Simulation summary

Within PBEsol ΔSCF on HSE06 geometries, a Zn atom (bonded to 3 O at 1.84 to 1.99 Å; 4.0 Å from the defect's centre; 0.4 Å into the amorphous InGaZnO4 from the interface) at N on O's site with added H (charge +5; spin moment 1 μB; 3.7 Å into the amorphous InGaZnO4 from the interface) in a stack of a-Al2O3 on a-InGaZnO4 (remark: atoms' shifts narrowly missed their lab check; one small model of the interface; includes a wider rearrangement of the stack; an unsure alignment; atoms move off their sites) is found to have an initial-state part of ΔE_B(Zn 2p) w.r.t. the mean E_B of interior sites in amorphous InGaZnO4 with the defect absent of 1.62 eV and a Zn 2p final-state shift, referenced to the mean peak position in the interior of the pristine amorphous InGaZnO4 of -0.07 eV.